Simulation summary

crystal & space group & case & method & remark & E$_{f}$ [eV] \\
\hline
C49-titanium disilicide & - & neutral silicon antisite on the titanium site, Si-rich case, periodic cell with 30 atoms & r²SCAN & - & 3.3 \\
rock-salt yttrium monoselenide & - & neutral selenium interstitial, Y-rich case, periodic cell with 32 atoms & r²SCAN & doubtful & 5.7 \\
GeSi9 & Cm & neutral Si vacancy (site 9 of 9), 30-atom cell, Si-rich & MACE-MPA-0 (machine-learned potential) & - & 2.1 \\
Zr$_{2}$AlC MAX phase & - & neutral carbon vacancy defect, pure-element reservoirs, 32-atom supercell & GGA-PBEsol & - & 3.0 \\
Nb2VN3 & Pmn21 & neutral Nb vacancy (site 1 of 2), 24-atom cell, from the pure elements & SevenNet-0+D3(BJ) (machine-learned potential) & - & 3.3 \\
Sn$_{2}$Si$_{6}$C$_{7}$Ge & P3m1, trigonal & neutral silicon vacancy defect (site 1 of 6), pure-element reservoirs, 48-atom supercell & AM05 & doubtful: it includes the strain energy of another functional's geometry & 6.8 \\
Hf2Sn2S7Te & Cm & neutral Te interstitial, 24-atom cell, from the pure elements & LDA & doubtful: it includes the strain energy of another functional's geometry & 0.1 \\
shandite-type Rh$_{3}$Pb$_{2}$Se$_{2}$ & - & neutral lead vacancy defect (8-fold site), pure-element reservoirs, 28-atom supercell & GGA-PBEsol & - & 2.5 \\
Hf6Al2CN & C2/m & neutral Hf vacancy (next to 1 C and 1 N), 30-atom cell, from the pure elements & r²SCAN & - & 4.2 \\
YSc$_{2}$In$_{2}$N$_{5}$ & C2/m, monoclinic & neutral indium antisite on the scandium site, pure-element reservoirs, 30-atom supercell & MACE-MPA-0 (machine-learned potential) & - & 4.4 \\
InCu7O4 & P2/m & neutral Cu vacancy (site 4 of 4), 24-atom cell, from the pure elements & MACE-MPA-0 (machine-learned potential) & - & -0.1 \\
Ge$_{3}$Si$_{3}$N$_{8}$ & Pm, monoclinic & neutral silicon vacancy defect (site 3 of 3), pure-element reservoirs, 28-atom supercell & PET-OMat-S (machine-learned potential) & - & 10.9 \\